First-principles data

Compound  Symmetry  System  Theory  Result
Ta2W2CN3  Cmm2, orthorhombic  neutral N monovacancy (next to 4 Ta and 2 W), 32-atom supercell  LDA  density of states within about 0.4 eV of the Fermi level 0.284 states/eV per atom
Cr2MoSi  Ama2, orthorhombic  -  LDA  density of states within about 0.4 eV of the Fermi level 0.684 states/eV per atom
Ti2CN  R-3m  S substituting for N, 1 in 7  r²SCAN  density of states within about 0.4 eV of the Fermi level 0.329 states/eV per atom
TaPt2S4Se2  P-3m1, trigonal  -  vdW-DF-C09  density of states within about 0.4 eV of the Fermi level 0.291 states/eV per atom
ordered Si2.5Ge0.5C2  Cm, monoclinic  neutral C monovacancy (site 1 of 2), 30-atom supercell  r²SCAN  density of states within about 0.4 eV of the Fermi level 0.099 states/eV per atom
VSe2  -  Br at the Se position in a sheet, doped with 12.5% bromine  PBE  density of states within about 0.4 eV of the Fermi level 0.551 states/eV per atom; spin polarisation near the Fermi level -13.52 %; net spin moment of the cell 3.012 μB; largest spin moment on one atom 1.038 μB
C15 Be2Cu  -  -  PBE  density of states within about 0.4 eV of the Fermi level 0.186 states/eV per atom
ordered Zr0.5Ti0.5Si  Pmn21, orthorhombic  Al at the Si position (next to 2 Si, 4 Ti and 3 Zr), 1/16 substitution  PBEsol  density of states within about 0.4 eV of the Fermi level 0.381 states/eV per atom
Si2CGe  P-4m2, tetragonal  Ga at the Si position, doped with 25% gallium  PBE  density of states within about 0.4 eV of the Fermi level 0.136 states/eV per atom
LiBeIrCu  F-43m, cubic  neutral Be-on-Ir antisite defect, 32-atom supercell  PBEsol  density of states within about 0.4 eV of the Fermi level 0.255 states/eV per atom
Hf2CN  P4/mmm, tetragonal  -  PBEsol  density of states within about 0.4 eV of the Fermi level 0.211 states/eV per atom
PdNiSi  P31m, trigonal  Sn at the Si position (next to 3 Ni and 6 Pd), 1/9 substitution  PBE  density of states within about 0.4 eV of the Fermi level 0.234 states/eV per atom